r²SCAN run on Al2S2Se (Cc, monoclinic) finished: hole effective mass (harmonic mean over directions) = 1.645 m₀
GGA-PBEsol run on Cs3FI2 (P-3m1, trigonal) finished: hole effective mass (harmonic mean over directions) = 1.328 m₀, G_VRH = 3.86 GPa, Young's modulus E in the Hill approximation = 10.52 GPa, elastic stiffness c11 = 14.31 GPa, elastic stiffness c12 = 11.35 GPa
MGGAC run on H2InBr5 (P1, triclinic) finished: hole effective mass (harmonic mean over directions) = 1.595 m₀
vdW-DF-C09 run on TlLiCu2Br4 (I222, orthorhombic) finished: hole effective mass (harmonic mean over directions) = 1.000 m₀
r²SCAN run on Cd4SnSiO8 (P2/m, monoclinic) (remark: doubtful) finished: hole effective mass (harmonic mean over directions) = 5.152 m₀
HSE run on Cs3LaY2S6 (Cm, monoclinic) (remark: doubtful) finished: hole effective mass (harmonic mean over directions) = 0.775 m₀
r²SCAN+rVV10 run on ordered Sc0.8In0.2N (I4/m, tetragonal) finished: hole effective mass (harmonic mean over directions) = 0.457 m₀
GLLB-SC run on CaGeTeSe (P2/m, monoclinic) finished: hole effective mass (harmonic mean over directions) = 0.749 m₀
GLLB-SC run on MgCd2HgTe4 (Pm, monoclinic) finished: hole effective mass (harmonic mean over directions) = 0.206 m₀
LDA run on ordered PbS0.75Se0.25 (I4/mmm, tetragonal) finished: hole effective mass (harmonic mean over directions) = 0.115 m₀
AK13 run on CaHgF4 (P4/mmm, tetragonal) (remark: doubtful) finished: hole effective mass (harmonic mean over directions) = 2.650 m₀
TASK run on In6P3SbAs2 (Cm, monoclinic) finished: hole effective mass (harmonic mean over directions) = 0.170 m₀
GGA-PBEsol run on Y2NbVO8 (I-4, tetragonal) (remark: doubtful) finished: hole effective mass (harmonic mean over directions) = 2.552 m₀
GGA-PBEsol run on ordered ZnTe0.75Se0.25 (Cm, monoclinic) finished: hole effective mass (harmonic mean over directions) = 0.306 m₀, G_VRH = 8.23 GPa, Young's modulus E in the Hill approximation = 22.44 GPa, highest Gamma-point phonon wavenumber of the calculated cell = 232.7 cm⁻¹, energy of mixing ΔE_mix (reference states: ZnSe and ZnTe, both in space group I4/m) = 11.26 meV atom⁻¹, Voigt-Reuss-Hill Poisson ratio ν_VRH = 0.362
TASK run on Mg2PbGePAs3 (P1) finished: hole effective mass (harmonic mean over directions) = 0.303 m₀
r²SCAN+D3(BJ) run on AuAlSeS (Pma2, orthorhombic) finished: hole effective mass (harmonic mean over directions) = 0.331 m₀, highest Gamma-point phonon wavenumber of the calculated cell = 491.4 cm⁻¹, energy of mixing ΔE_mix (reference states: AuAlS2 and AuAlSe2, both in space group Pccm) = 1.746 meV atom⁻¹